{"formula": "amorphous SiO2 with 4.1 OH per nm²", "case": "reaction OH* + BuNH2 → C4H10N* + H2O (BuNH2 = butylamine), 1.45 nm² cell, gas at 10 Pa", "xc": "transition-state theory on ωB97M-V//r²SCAN+rVV10", "remark": "r2SCAN+rVV10 missed its lab check on sticking probabilities; a lower path may exist; one patch of a glass that a learned potential made; the slab has a lower form", "activation energy for reaction out of the adsorbed state from the Arrhenius equation at 250 °C [eV]": 1.65, "log10 of the first-order rate constant for reaction of the adsorbed species, in s⁻¹, at 250 °C": -3.5, "log10 of the rate constant of the reverse reaction in s⁻¹ at 250 °C": 8.3, "log10 of the reaction probability at 250 °C": -10.5}